Computed values

r2SCAN meta-GGA run on vysotskite (PdS) in #84, (352) surface plane (remark: may be polar) finished: surface energy per unit area = 0.98 J m-2
r²SCAN+rVV10 run on PbF2 in #225, (211) surface plane finished: surface energy per unit area = 0.46 J m-2